First-principles data

crystal, symmetry, theory, result
Bi1 K3 Sc2 Se6, C2/m, r2SCAN+rVV10, average QTAIM atomic volume of K 21.1 Å3; average QTAIM atomic volume of Bi 23.1 Å3; average QTAIM atomic volume of Sc 11.1 Å3; average QTAIM atomic volume of Se 36.2 Å3
Cl8 K1 Li1 Sb2, P-1, r2SCAN+rVV10, average QTAIM atomic volume of K 21.3 Å3; average QTAIM atomic volume of Li 4.0 Å3; average QTAIM atomic volume of Sb 22.2 Å3; average QTAIM atomic volume of Cl 32.8 Å3